Calculated properties

Calculations on tetragonal CdPbSe$_2$ [P4/mmm, no. 123] with RPA@r2SCAN yield an energy of mixing ΔE$_{mix}$ (reference states: PbSe and CdSe, both in space group Fm-3m) of 75.38 meV per atom.
With DFT-r2SCAN, we obtain for tetragonal CuPS$_3$ [P4$_2$/mnm, no. 136] (P = 2 GPa) a volume of 19.8 Å^3/atom.